First-principles data

C0.89Si0.11 glass (3.115 g/cm3)
functional: r²SCAN+rVV10
remark: a learned potential made the glass; this method failed its lab check; its conductivities tend to be low
thermal conductivity at 300 K from Allen-Feldman theory: 1.67 W/mK
thermal diffusivity a (T = 300 K): 0.788 mm²/s

amorphous Al87La13 oxide
functional: r²SCAN+rVV10
remark: a learned potential made the glass
density: 3.70 g/cm3

Ta0.73Hf0.19Nb0.08O2.405 glass
functional: r²SCAN+rVV10
remark: a learned potential made the glass
harmonic specific heat at 100 K: 0.128 J/g·K
harmonic specific heat at 150 K: 0.188 J/g·K
harmonic specific heat at 200 K: 0.235 J/g·K
harmonic specific heat at 250 K: 0.271 J/g·K
harmonic specific heat at 300 K: 0.297 J/g·K
harmonic specific heat at 400 K: 0.332 J/g·K

amorphous Si70Mg30 oxynitride with 60% N
functional: r²SCAN+rVV10
remark: a learned potential made the glass; this method failed its lab check; its conductivities tend to be low
thermal conductivity (Allen-Feldman, 600 K): 1.53 W/mK

Ge6In20Sb21Se53 glass
functional: r²SCAN+rVV10
remark: a learned potential made the glass
harmonic specific heat at 100 K: 0.201 J/g·K
harmonic specific heat at 150 K: 0.231 J/g·K
harmonic specific heat at 200 K: 0.244 J/g·K
harmonic specific heat at 250 K: 0.250 J/g·K
harmonic specific heat at 300 K: 0.254 J/g·K
harmonic specific heat at 400 K: 0.258 J/g·K

amorphous Hf68Zr17Al10Si5 oxynitride with 50% N
functional: r²SCAN+rVV10
remark: a learned potential made the glass
Cahill-Pohl minimum thermal conductivity at 300 K: 0.96 W/mK
high-temperature minimum thermal conductivity (Cahill model): 1.1 W/mK
longitudinal acoustic (LA) sound velocity vLA: 5.16 km/s
transverse sound velocity: 2.71 km/s

Ge36Se22Te42 glass
functional: r²SCAN+rVV10
remark: a learned potential made the glass
harmonic specific heat at 100 K: 0.192 J/g·K
harmonic specific heat at 150 K: 0.222 J/g·K
harmonic specific heat at 200 K: 0.236 J/g·K
harmonic specific heat at 250 K: 0.243 J/g·K
harmonic specific heat at 300 K: 0.247 J/g·K
harmonic specific heat at 400 K: 0.251 J/g·K

Ta0.52Zn0.19Ti0.17Ge0.12O2.07 glass
functional: r²SCAN+rVV10
remark: a learned potential made the glass
harmonic specific heat at 100 K: 0.155 J/g·K
harmonic specific heat at 150 K: 0.228 J/g·K
harmonic specific heat at 200 K: 0.285 J/g·K
harmonic specific heat at 250 K: 0.329 J/g·K
harmonic specific heat at 300 K: 0.361 J/g·K
harmonic specific heat at 400 K: 0.405 J/g·K

Hf0.61Nb0.34Si0.05O2.17 glass
functional: r²SCAN+rVV10
remark: a learned potential made the glass
harmonic specific heat at 500 K: 0.395 J/g·K
harmonic specific heat at 600 K: 0.410 J/g·K

S83Si17 glass
functional: r²SCAN+D3
remark: a learned potential made the glass
energy of formation per atom: -0.290 eV atom⁻¹

O0.6Ga0.4 glass, In_Ga
functional: HSE
remark: this method failed its lab check; a learned potential made the glass; the carrier often lies away from the defect
CTL standard deviation across sites, (+1/0), relative to E_VBM: 0.30 eV

As7Ge12S81 glass
functional: r²SCAN+rVV10
remark: a learned potential made the glass
harmonic specific heat at 100 K: 0.322 J/g·K
harmonic specific heat at 150 K: 0.419 J/g·K
harmonic specific heat at 200 K: 0.482 J/g·K
harmonic specific heat at 250 K: 0.523 J/g·K
harmonic specific heat at 300 K: 0.549 J/g·K
harmonic specific heat at 400 K: 0.579 J/g·K